## DyAl3C3 (space group #194)
r²SCAN results
average QTAIM charge of Dy: 1.74 e
average QTAIM charge of Al: 2.34 e
average QTAIM charge of C: -2.92 e

## C16H14N2O2S (space group #2)
r2SCAN+rVV10 results
average QTAIM charge of C: 0.24 e
average QTAIM charge of H: 0.07 e
average QTAIM charge of O: -1.20 e
average QTAIM charge of N: -1.29 e
average QTAIM charge of S: 0.18 e

## Ti2Ni3Pt4 (space group #12)
r²SCAN results
average QTAIM charge of Ti: 1.61 e
average QTAIM charge of Ni: 0.02 e
average QTAIM charge of Pt: -0.82 e

## Zr2Se (space group #194)
r²SCAN results
average QTAIM charge of Zr: 0.65 e
average QTAIM charge of Se: -1.30 e

## NbV2Ga2 (space group #12)
r²SCAN results
average QTAIM charge of Nb: 0.35 e
average QTAIM charge of V: 0.49 e
average QTAIM charge of Ga: -0.66 e

## Sc2Mo (space group #129)
r²SCAN results
average QTAIM charge of Sc: 0.71 e
average QTAIM charge of Mo: -1.10 e

## LaVGe3 (space group #194)
r²SCAN results
average QTAIM charge of La: 1.52 e
average QTAIM charge of V: 0.88 e
average QTAIM charge of Ge: -0.80 e

## CaLa2YSe4 (space group #10)
r2SCAN+rVV10 results
average QTAIM charge of Ca: 1.43 e
average QTAIM charge of La: 1.50 e
average QTAIM charge of Y: 1.78 e
average QTAIM charge of Se: -1.55 e

## Li2CeTeO6 (space group #148)
r²SCAN results
average QTAIM charge of Li: 0.90 e
average QTAIM charge of Ce: 2.47 e
average QTAIM charge of Te: 3.46 e
average QTAIM charge of O: -1.29 e

## Mg4RhZn3 (space group #123)
r²SCAN results
average QTAIM charge of Mg: 1.56 e
average QTAIM charge of Rh: -2.38 e
average QTAIM charge of Zn: -1.29 e

## BaSrGa (space group #107)
r2SCAN+rVV10 results
average QTAIM charge of Ba: 0.82 e
average QTAIM charge of Sr: 1.01 e
average QTAIM charge of Ga: -1.83 e

## Ba4MgU3O12 (space group C2/m)
r2SCAN+U results
average QTAIM charge of Ba: 1.58 e
average QTAIM charge of Mg: 1.77 e
average QTAIM charge of U: 2.66 e
average QTAIM charge of O: -1.34 e

## ABW-type CsCoPO4 (space group #14)
r2SCAN+U results
average QTAIM charge of Cs: 0.90 e
average QTAIM charge of Co: 1.42 e
average QTAIM charge of P: 3.87 e
average QTAIM charge of O: -1.55 e

## Pb2Pa2Se7 (space group Imm2)
r2SCAN+rVV10 results
average QTAIM charge of Pb: 0.98 e
average QTAIM charge of Pa: 2.15 e
average QTAIM charge of Se: -0.89 e

## TiOsP (space group #189)
r²SCAN results
average QTAIM charge of Ti: 1.50 e
average QTAIM charge of Os: -0.60 e
average QTAIM charge of P: -0.90 e

## CsErS2 (space group R-3m)
r2SCAN+rVV10 results
average QTAIM charge of Cs: 0.78 e
average QTAIM charge of Er: 1.98 e
average QTAIM charge of S: -1.38 e

## LiYO2 (space group #62)
r²SCAN results
average QTAIM charge of Li: 0.88 e
average QTAIM charge of Y: 2.19 e
average QTAIM charge of O: -1.54 e

## La6RuRhIn2 (space group #148)
r²SCAN results
average QTAIM charge of La: 1.18 e
average QTAIM charge of Ru: -1.67 e
average QTAIM charge of Rh: -1.65 e
average QTAIM charge of In: -1.88 e

## LaPd2PtP (space group P4/nmm)
r²SCAN results
average QTAIM charge of La: 1.72 e
average QTAIM charge of Pd: -0.25 e
average QTAIM charge of Pt: -0.88 e
average QTAIM charge of P: -0.34 e

## SrPdCuAs2 (space group P4/nmm)
r²SCAN results
average QTAIM charge of Sr: 1.42 e
average QTAIM charge of Pd: -0.31 e
average QTAIM charge of Cu: 0.03 e
average QTAIM charge of As: -0.57 e

## C36H42O2 (space group P-1)
r2SCAN+rVV10 results
average QTAIM charge of C: 0.06 e
average QTAIM charge of H: 0.01 e
average QTAIM charge of O: -1.17 e

## Ti4AuC2P (space group #187)
r²SCAN results
average QTAIM charge of Ti: 1.62 e
average QTAIM charge of Au: -1.14 e
average QTAIM charge of C: -2.00 e
average QTAIM charge of P: -1.31 e

## Mn2Fe5 (space group P-1)
r²SCAN results
average QTAIM charge of Mn: 0.29 e
average QTAIM charge of Fe: -0.12 e

## RbPuGe2Cl8 (space group P-1)
r2SCAN+U results
average QTAIM charge of Rb: 0.89 e
average QTAIM charge of Pu: 2.08 e
average QTAIM charge of Ge: 1.19 e
average QTAIM charge of Cl: -0.67 e

## Tl2ZnI4 (space group P21)
r2SCAN+rVV10 results
average QTAIM charge of Tl: 0.62 e
average QTAIM charge of Zn: 0.80 e
average QTAIM charge of I: -0.51 e

## VMoZn4 (space group #216)
r²SCAN results
average QTAIM charge of V: 0.89 e
average QTAIM charge of Mo: 0.10 e
average QTAIM charge of Zn: -0.25 e

## Ba2Ag4GeBi3 (space group #115)
r2SCAN+rVV10 results
average QTAIM charge of Ba: 1.30 e
average QTAIM charge of Ag: -0.28 e
average QTAIM charge of Ge: -0.30 e
average QTAIM charge of Bi: -0.39 e

## K2Y2NpS6 (space group #12)
r2SCAN+rVV10 results
average QTAIM charge of K: 0.82 e
average QTAIM charge of Y: 2.03 e
average QTAIM charge of Np: 2.05 e
average QTAIM charge of S: -1.29 e

## ScNiPtAl (space group #216)
r²SCAN results
average QTAIM charge of Sc: 1.60 e
average QTAIM charge of Ni: -0.73 e
average QTAIM charge of Pt: -2.50 e
average QTAIM charge of Al: 1.63 e

## YZrTe3 (space group C2/m)
r2SCAN+rVV10 results
average QTAIM charge of Y: 1.76 e
average QTAIM charge of Zr: 1.69 e
average QTAIM charge of Te: -1.15 e

## MnCrTe3 (space group R-3)
r2SCAN+rVV10 results
average QTAIM charge of Mn: 0.95 e
average QTAIM charge of Cr: 0.97 e
average QTAIM charge of Te: -0.64 e

## AcPd2Al3 (space group #191)
r²SCAN results
average QTAIM charge of Ac: 1.60 e
average QTAIM charge of Pd: -1.86 e
average QTAIM charge of Al: 0.71 e